First-principles data

According to DFT (PBEsol), the Σ11 (113) symmetric tilt grain boundary about the [1-10] axis in fluorite CoSi2, with Al substituting for Co (GB solute coverage = 1.07 atoms nm⁻²) (remark: not checked against measurements) has a lowest segregation energy relative to the same kind of site in bulk CoSi2 (negative if bound) of -0.92 eV.